- monoclinic Ge$_{2}$N$_{8}$Si$_{3}$Sn (space group Pm, #6), ε_[001] = +2%, uniaxial: GGA-PBE strain energy per atom 3.392 meV/atom, applied uniaxial stress (σ > 0 for tension) 4.517 GPa